Simulation summary

Calculations on SbB2N3 [P-6m2] with PBE+D3(BJ) yield a density of 4.274 g/cm³, a mean distance to the nearest neighbour of 1.721 Å, a lattice constant a of 2.728 Å, a lattice constant c of 22.35 Å and a mean distance from the Sb site to its 3 nearest neighbours of 2.011 Å. Calculations on a 2D slab of GeSb2Se2Te2 (uniaxial strain of +2% in the sheet plane, transverse to the shortest primitive vector) with LDA yield a calculated band gap of 0.21 eV. Calculations on Ni5AuZn6 [Pmmm] (ε_[100] = +1%, uniaxial) with GGA-PBEsol yield a density of states within about 0.4 eV of the Fermi level of 0.347 states/eV per atom, an energy relative to the unstrained cell of 0.334 meV/atom and a uniaxial stress, positive in tension of 1.025 GPa. With GGA-PBE, we obtain for fluorite-type Al2Cu [Fm-3m] ((001)-plane biaxial strain: +3%) a density of states within about 0.2 eV of the Fermi level of 0.305 states/eV per atom, a mean Fermi velocity of 10.75 10⁵ m/s, an energy relative to the unstrained cell of 13.16 meV/atom and a mean in-plane stress, positive in tension of 4.592 GPa. Calculations on ordered Cd1.5Zn1.5Ga [Amm2] with MACE-MPA-0 (machine-learned potential) yield a volume of 19.5 Å³/atom. Calculations on GeSi5C6 [P3m1] ((0001)-plane biaxial strain: -4.5%, cell clamped out of plane) with GGA-PBE yield a lowest optical phonon at the zone centre (negative if imaginary) of 115.0 cm⁻¹. With GGA-PBE, we obtain for Li2TaNbO6 [P4mm] a volume of 12.7 Å³/atom. With optB88-vdW, we obtain for PbGeS2 [Pmc21] (-1% uniaxial strain along [100]) a hole mass (harmonic mean over directions) of 0.624 m_e, an energy relative to the unstrained cell of 0.363 meV/atom and a uniaxial stress, positive in tension of -0.459 GPa. With PBE+D3(BJ), we obtain for ordered W0.75Mo0.25S2 [Imm2] a longest distance from Mo to its first shell of neighbours of 2.407 Å. With PBE+rVV10L, we obtain for TiV3O6 [R3] a density of states at the Fermi level of 0.621 states/eV per atom, a spin polarisation near the Fermi level of 33.25 % and a largest spin moment on one atom of 1.564 μB. Calculations on In2MnGeTe5 [P3m1] with HSE03 yield a calculated band gap of 0.00 eV. Measurements on GeO2 (P42/mnm) find a density of 6.24 g/cm³ (tetragonal) and a = 4.395, c = 2.859 Å (rutile). Calculations on argutite (germanium dioxide) with GGA-PBE yield a density of 5.938 g/cm³, a mean distance to the nearest neighbour of 1.901 Å, a lattice constant a of 4.486 Å, a lattice constant c of 2.908 Å and a mean distance from the Ge site to its 6 nearest neighbours of 1.916 Å.